Computed values

## HfZrS2Te2 (space group Pm)
LDA (VWN) results
remark: doubtful: the k-mesh, or the interpolation on it, may be too coarse
D(E) averaged from about 0.2 eV below to about 0.2 eV above EF: 0.229 states/eV per atom

## hexagonal TaMoC2 (space group P-6m2, hexagonal), (11-20) facet, 8.9 Å slab
DFT (r2SCAN) results
D(E) averaged from about 0.2 eV below to about 0.2 eV above EF: 0.487 states/eV per atom

## CsCl-type SiCo (space group Pm-3m, cubic), (110) facet, 9.8 Å slab
DFT (PBE) results
D(E) averaged from about 0.2 eV below to about 0.2 eV above EF: 0.582 states/eV per atom
spin polarization P close to the Fermi level: -4.03 %
largest atomic spin magnetic moment: 0.638 μ_B

## BaSi (space group Cmcm), (100) surface, 9.9 Å film
DFT (PBEsol) results
D(E) averaged from about 0.2 eV below to about 0.2 eV above EF: 0.730 states/eV per atom

## Ge3Si2C (space group Imm2), (100) surface, 5.5 Å film
DFT (r2SCAN) results
D(E) averaged from about 0.2 eV below to about 0.2 eV above EF: 0.341 states/eV per atom

## tetragonal CuO (space group P4_2/mmc, tetragonal)
DFT (PBE) results
D(E) averaged from about 0.2 eV below to about 0.2 eV above EF: 0.554 states/eV per atom
mean Fermi velocity ⟨vF⟩: 2.985 10⁵ m/s

## FeB-type YPt (space group Pnma)
PW91 results
D(E) averaged from about 0.2 eV below to about 0.2 eV above EF: 0.595 states/eV per atom

## tetragonal YPt2Si2 (space group P4/nmm, tetragonal), (100) facet, 4.2 Å slab
DFT (PBEsol) results
D(E) averaged from about 0.2 eV below to about 0.2 eV above EF: 0.573 states/eV per atom

## trigonal NbSSe (space group P3m1, trigonal), sheet, thickness of 4 layers
DFT (PBE) results
D(E) averaged from about 0.2 eV below to about 0.2 eV above EF: 0.586 states/eV per atom

## Cu, (0001) film, thickness ≈ 14 Å
DFT (PBE) results
D(E) averaged from about 0.2 eV below to about 0.2 eV above EF: 0.331 states/eV per atom

## tetragonal WMo2 (space group I4/mmm, tetragonal), (001) facet, 14.1 Å slab
DFT (PBEsol) results
D(E) averaged from about 0.2 eV below to about 0.2 eV above EF: 0.812 states/eV per atom

## beta-MoGe2 (space group I4/mmm, tetragonal), (101) facet, 15.5 Å slab
DFT (r2SCAN) results
D(E) averaged from about 0.2 eV below to about 0.2 eV above EF: 0.449 states/eV per atom

## TaSi2, (0001) film, about 9 Å thick, with W for the outermost Ta
DFT (r2SCAN) results
D(E) averaged from about 0.2 eV below to about 0.2 eV above EF: 0.511 states/eV per atom

## orthorhombic NbMoSe4 (space group Pmma, orthorhombic), sheet, thickness of 2 layers
DFT-LDA results
D(E) averaged from about 0.2 eV below to about 0.2 eV above EF: 0.672 states/eV per atom

## 1T-TiSe2, sheet, thickness of 3 layers
DFT-LDA results
D(E) averaged from about 0.2 eV below to about 0.2 eV above EF: 0.327 states/eV per atom

## orthorhombic Pt2GeSi (space group Pmc2_1, orthorhombic), (010) facet, 6.1 Å slab
DFT (PBE) results
D(E) averaged from about 0.2 eV below to about 0.2 eV above EF: 0.547 states/eV per atom